Computed values

Zr on the Ti site (8-fold site) in Ti5Rh3 (space group P6_3/mcm) (1/20 substitution) was studied in SCAN, where its density of states within about 0.4 eV of the Fermi energy equals 1.048 states/eV per atom.
The (10-11) face of YAlSi2 (space group P-3m1) (t_film = 13.5 Å) was studied in r2SCAN+SOC (remark: doubtful: it includes the strain energy of another functional's geometry), where its specific surface energy equals 1.44 J/m^2.
Within HSE06+D3(BJ), As on the Se site (site 4 of 5) in HfPt3Se5Te3 (space group P3m1) (1/15 substitution) is found to have a substitution energy of 0.15 eV.
Within r2SCAN+rVV10+SOC, the (100) face of YPd2Au8 (space group C2/m) (t_film = 14.4 Å) (remark: doubtful: it includes the strain energy of another functional's geometry) is found to have a specific surface energy of 1.55 J/m^2.
Nb on the Ni site in Ba3NiO4 (space group R-3c) (1/4 substitution) was studied in HSE06, where its computed ε(lowest unoccupied) − ε(highest occupied) equals 0.949 eV, its net μ_spin per cell equals 5 μ_B and its maximum spin magnetic moment on a single atom equals 1.536 μ_B.
Fe substituting for Ni in Sr2NiSi3 (space group Pmm2) (1 in 4) was studied in rev-vdW-DF2, where its density of states within about 0.4 eV of the Fermi energy equals 0.469 states/eV per atom, its spin polarization around the Fermi energy equals -10.29 %, its net μ_spin per cell equals 2.032 μ_B and its maximum spin magnetic moment on a single atom equals 2.029 μ_B.
Within MS2, the (100) face of SbTeSe (space group C2/m) (t_film = 6.3 Å) (remark: doubtful: it includes the strain energy of another functional's geometry) is found to have a specific surface energy of 0.17 J/m^2.
Al on the In site in InFeB2O6 (space group R-3) (1/4 substitution) was studied in vdW-DF (remark: not the ground state; doubtful: it includes the strain energy of another functional's geometry), where its substitution energy equals -3.18 eV.
Within HSE06, the neutral Au vacancy in Sr2Au3Ga6 (space group P31m) (33 atoms/cell) is found to have a density of states within about 0.4 eV of the Fermi energy of 0.349 states/eV per atom.
The (10-10) face of ScPd2AgGa2 (space group P-3m1) (t_film = 7.6 Å) was studied in OFR2, where its density of states within about 0.2 eV of the Fermi energy equals 0.594 states/eV per atom.
Hf on the Sc site in ScGeTaO6 (space group P4_2nm) (1/4 substitution) was studied in SevenNet-l3i5 (machine-learned potential), where its substitution energy equals 0.27 eV.
Te substituting for Zr in ZrSe3 (space group P21/m) (1 in 8) was studied in revM11, where its computed widest band gap in the vicinity of the Fermi level equals 5.698 eV and its computed ε(lowest unoccupied) − ε(highest occupied) equals 5.698 eV. As measured, undoped ZrSe3 (ZrSe3 type, P21/m) has an optical gap of 1.2 eV (optical absorption).
LaScZn4 (space group F-43m) was studied in HSE06, where its density of states within about 0.4 eV of the Fermi energy equals 0.503 states/eV per atom.
Within rev-vdW-DF2, Cd on the Pd site (next to 6 Al and 7 Pd) in Pd5Al3 (space group Pbam) (1/20 substitution) (remark: doubtful: it includes the strain energy of another functional's geometry) is found to have a substitution energy of 1.80 eV.
The (11-20) face of K2AlF6 (space group P-3m1) (t_film = 11.2 Å) was studied in r2SCAN (remark: doubtful: a missing or small moment may come from starting with too little spin, or none), where its computed bandgap equals 0.00 eV.
Within LDA, B substituting for C in Hf2Ti2CN3 (space group P4/mmm) (1 in 4) is found to have a density of states within about 0.4 eV of the Fermi energy of 0.349 states/eV per atom.
Within HSE06, C substituting for As (site 3 of 6) in In2GaAs3 (space group Pm) (1 in 12) (remark: doubtful: it includes the strain energy of another functional's geometry) is found to have a substitution energy of 3.65 eV.
In on the Sn site (6-fold site) in SrSn2Te3 (space group Pmc2_1) (1/8 substitution) was studied in HSE06 (remark: doubtful: it includes the strain energy of another functional's geometry), where its substitution energy equals 0.08 eV.
The (100) face of PtCu2Al (space group I-4m2) (t_film = 5.6 Å) was studied in HSE06 (remark: doubtful), where its work function Φ equals 4.62 eV.
Within MACE-MPA-0 (machine-learned potential), the (001) surface of Zr6N2O (space group Pnnm) (4.9 Å film) is found to have a specific surface energy of 1.98 J/m^2.
A neutral Co-on-Sn antisite in Zr3CoAl3Sn2 (space group P31m) (27-atom cell, from the pure elements) was studied in optB88-vdW (remark: doubtful: it includes the strain energy of another functional's geometry), where its formation enthalpy equals -0.32 eV.
Within PBEsol, In2PSb (space group I-42d) is found to have an elastic tensor component C44 of 34.14 GPa, a Poisson's ratio (Voigt–Reuss–Hill average) of 0.292, an empirical Vickers hardness estimate of 3.860 GPa, a longitudinal wave velocity of the polycrystalline aggregate of 4.028 km s⁻¹, a polycrystalline shear wave velocity of 2.184 km s⁻¹ and a Debye temperature from elastic constants of 234.5 K.
NaSrAs (space group F-43m) was studied in HSE06 (remark: doubtful), where its directionally averaged hole effective mass (harmonic mean) equals 3.906 mₑ.
A (001)-oriented film of Ni2AuCu8 (thickness t ≈ 11 Å (ordered-cell indices), Li substitution at the outermost Cu sites) was studied in HSE06, where its computed bandgap equals 0.00 eV.
PdAu2In (space group I-4m2) was studied in PBEsol (remark: without LO-TO splitting), where its ω_max(Γ) equals 159 1/cm.
Sn substituting for In in Li2InGaS4 (space group I-4) (1 in 4) was studied in r2SCAN, where its lattice parameter a equals 5.652 Å, its lattice constant c equals 10.84 Å, its average nearest-neighbor distance at the 4-coordinate dopant site equals 2.585 Å and its relative change in mean atomic volume equals 1.143 %.
Within HSE06, a (010)-oriented film of FeCo2B (≈10 Å thick, Co → Pd substitution at the outermost Co sites) is found to have a density of states within about 0.2 eV of the Fermi energy of 0.151 states/eV per atom, a spin polarization around the Fermi energy of 51.18 % and a maximum spin magnetic moment on a single atom of 3.170 μ_B.
Au6Sn3Bi (space group Cmc2_1) was studied in HSE06, where its computed bandgap equals 0.00 eV.
The (11-20) face of MgHgZn2S4 (space group R3m) (t_film = 3.9 Å) was studied in HSE06, where its mean nearest-neighbor separation equals 2.308 Å, its z_max − z_min of the slab's atomic positions equals 2.499 Å and its minimum interatomic distance equals 2.253 Å.
Within r2SCAN+D3(BJ), Mo2Re2S7Se (space group Pm) is found to have a density of states within about 0.4 eV of the Fermi energy of 0.403 states/eV per atom.
Au on the Ga site (2-fold site) in FeGa3 (space group P4_2/mnm) (dopant: Au, 4.17%) was studied in r2SCAN (remark: doubtful), where its lattice parameter a equals 6.233 Å, its lattice constant c equals 6.500 Å, its average nearest-neighbor distance at the 2-coordinate dopant site equals 2.568 Å and its relative change in mean atomic volume equals 1.601 %.
Within DD-PBE0, rorisite (CaFCl) (space group P4/nmm) (+1.2% biaxial strain in the (001) plane) is found to have a computed widest band gap in the vicinity of the Fermi level of 8.848 eV and a computed ε(lowest unoccupied) − ε(highest occupied) of 8.848 eV.